At the r2SCAN+rVV10 level, Se₅S (space group P2/c) shows a V/N of 27.5 Å^3/atom.